According to TASK, an O vacancy plus added NH near the interface between amorphous HfO2 and the amorphous In3GaZn2O8 beneath it (0.5 Å deep in a-In3GaZn2O8, measured from interface 1) (remark: one site in one model; a metastable level in HSE06; the glass itself may hold the carrier; the passivant doesn't stay bonded at the defect; includes a wider rearrangement of the stack; the same calculation in HSE06 missed its lab check) has a +4/+3 trap level above the valence band edge of amorphous In3GaZn2O8 of 0.60 eV, a +3/+2 trap level above the valence band edge of amorphous In3GaZn2O8 of 0.49 eV and a +2/+1 trap level above the valence band edge of amorphous In3GaZn2O8 of 0.21 eV. According to r2SCAN, defect complex of an oxygen vacancy and an added nitrogen atom near the a-Al2O3/a-In3GaZn2O8 heterointerface (2.6 Å deep in a-In3GaZn2O8, measured from interface 1) (remark: one site in one model; a metastable level in HSE06; the glass itself may hold the carrier; includes a wider rearrangement of the stack; the same calculation in HSE06 missed its lab check) has a +2/+1 trap level above the valence band edge of amorphous In3GaZn2O8 of 1.18 eV and a 0/-1 trap level above the valence band edge of amorphous In3GaZn2O8 of 0.78 eV.